- zinc blende ZnSe, B_Se defect: r2SCAN Bader charge of the B atom in charge state +3 0.48 e